Calculated properties

| Compound | Space group | Method | Result |
|---|---|---|---|
| Hf3SnN2 | P6_3/mmc, No. 194 | r2SCAN | shortest Hf–N distance 2.24 angstrom; shortest Hf–Sn distance 3.03 angstrom |
| CaCuSn | P-6m2, No. 187 | r2SCAN | interband part of Im ε(ω) at a photon energy of 3 eV 8.4; interband part of Im ε(ω) at a photon energy of 5 eV 6.0 |